First-principles data

Ca₃Pd₂ intermetallic (R3̄), neutral boron interstitial defect, 30-atom cell, Pd-rich | r2SCAN meta-GGA | energy of formation: 1.24 eV
zinc cadmium telluride Zn₂CdTe₃ (Cmc2₁), neutral cadmium antisite on the zinc site, 36-atom cell, from the pure elements | vdW-DF2 (remark: doubtful: it includes the strain energy of another functional's geometry) | energy of formation: 0.62 eV
Mg₂Cd₃Se₂Te₃ (Imm2), neutral vacancy on the tellurium sublattice (next to 2 Cd and 2 Mg), 30-atom cell, from the pure elements | AM05 (remark: doubtful: it includes the strain energy of another functional's geometry) | energy of formation: 2.97 eV
PtAs (P-3m1), neutral Pt vacancy, 36-atom cell, As-rich | HSE06 hybrid DFT (remark: doubtful: it includes the strain energy of another functional's geometry) | energy of formation: 1.98 eV
Au₂Zn₃Sn₂ intermetallic (P6₃/mmc), neutral gold antisite on the zinc site (11-fold site), 42-atom cell, from the pure elements | DFT (PBEsol) | energy of formation: -0.49 eV
Zr3NbCu2 (P4/mmm), neutral Nb vacancy, 24-atom cell, from the pure elements | rev-vdW-DF2 (remark: doubtful: it includes the strain energy of another functional's geometry) | energy of formation: 1.50 eV
In4Ga3Sb7 (Imm2), neutral Sb vacancy (site 7 of 7), 28-atom cell, from the pure elements | DFT-LDA (remark: doubtful: it includes the strain energy of another functional's geometry) | energy of formation: 2.55 eV
Ba₂Mg₃Ag intermetallic (R3̄m), neutral vacancy on the silver sublattice, 24-atom cell, from the pure elements | DFT (PBEsol) | energy of formation: 0.90 eV
CrPdAu₂ intermetallic (P4/mmm), neutral gold antisite on the palladium site, 32-atom cell, from the pure elements | r²SCAN+rVV10 (remark: doubtful: it includes the strain energy of another functional's geometry) | energy of formation: 0.27 eV
Y₂Pt₃CuGa₄ intermetallic (P4̄m2), neutral platinum antisite on the gallium site (site 3 of 3), 30-atom cell, from the pure elements | BEEF-vdW (remark: doubtful: it includes the strain energy of another functional's geometry) | energy of formation: 0.48 eV
TiNb₃ intermetallic (Fm3̄m), neutral vacancy on the niobium sublattice (next to 4 Nb and 4 Ti), 32-atom cell, Ti-rich | HSE06 hybrid DFT (remark: doubtful: it includes the strain energy of another functional's geometry) | energy of formation: 2.12 eV
Re₂SeTe₃ (P1̄), neutral rhenium interstitial, 36-atom cell, from the pure elements | PET-OMat-S (machine-learned potential) (remark: doubtful: it includes the strain energy of another functional's geometry) | energy of formation: 4.35 eV